Calculated properties

crystal	system	method	remark	C_Q(¹⁷O) [MHz]
amorphous In-Ga-Zn oxide (In:Ga:Zn = 1:3:6)	O atom (bonded to 1 In, 1 Ga and 1 Zn; 2.86 Å from the defect) at an O vacancy with one H 3.6 Å away (charge -1; as H on metal; the missing O was bonded to 4 Zn; the metals nearest to the vacant site are Zn at 1.6 Å, In at 1.6 Å, Zn at 1.9 Å, Zn at 3.3 Å and Zn at 3.5 Å)	HSE06 on r2SCAN geometries	such values missed their lab check; a learned potential made the glass; metals trap two of the electrons, and in HSE06 such forms are almost never as stable as charge +1	4.92